First-principles data

1. YIn$_{2}$GaN$_{4}$ [No. 111]: optB86b-vdW electron effective mass 0.15 m_e
2. ordered Cd$_{0.25}$Hg$_{0.25}$Zn$_{0.5}$Se [No. 8]: DFT (PBEsol) electron effective mass 0.04 m_e
3. MgGeAs2 [Pna21]: HISS electron effective mass 0.37 m_e
4. NaCd$_{2}$ScSe$_{3}$S [No. 8]: DFT (r2SCAN) electron effective mass 0.32 m_e